According to r2SCAN, Mn substituting for Ni at the (112) antiphase boundary in nickel monoaluminide (NiAl) [Pm3̄m] (with a shift of 1/2[11-1]) has a Bader charge of Mn (on the site nearest the fault plane) of -0.21 e, a distance from Mn to its nearest atom (on the site nearest the fault plane) of 2.491 Å, a Bader charge of Mn (far from the fault) of -0.78 e, a distance from Mn to its nearest atom (far from the fault) of 2.543 Å and a relaxation volume (far from the fault) of 4.5 Å³. According to r2SCAN, Mn solute atom at an B lattice site, coherent TB on (111), in boron nitride (BN) [F4̄3m] (a rotation twin, charge -1) has a Bader charge of Mn (on the site nearest the fault plane) of 1.30 e, a distance from Mn to its nearest atom (on the site nearest the fault plane) of 1.852 Å, a Bader charge of Mn (far from the fault) of 1.31 e and a distance from Mn to its nearest atom (far from the fault) of 1.849 Å. According to r2SCAN, Mn substituting for In at the (110) antiphase boundary in indium(III) phosphide (InP) [F4̄3m] (after sliding sideways from the ideal structure, charge -1) has a Bader charge of Mn (on the site nearest the fault plane) of 0.89 e, a distance from Mn to its nearest atom (on the site nearest the fault plane) of 2.413 Å, a Bader charge of Mn (far from the fault) of 1.04 e and a distance from Mn to its nearest atom (far from the fault) of 2.458 Å. According to r2SCAN+rVV10, an isolated Mn atom on suspended single-layer h-BN containing a V_B, strained 6% biaxially in tension (where it lands) has a Bader charge of Mn of 1.51 e, a Hirshfeld moment of Mn of 3.65 μB, a net spin moment of 4 μB and a shortest Mn-N distance of 1.84 Å.